DFT results

r²SCAN+rVV10 run on clean β-Ga2O3(010) surface, Cl atom (bonded to Mo, and to Ga of the surface; one of 2 alike) of intact adsorbed MoO2Cl2, surface coverage 0.73 nm⁻² (remark: the surface is metastable, as it has a lower form; at best metastable, as a reacted form is lower) finished: bonded Cl–Mo distance = 2.56 Å, Cl–Ga bond length to the surface = 2.29 Å, Δz above the uppermost heavy atom of the adsorbate-free surface = 1.9 Å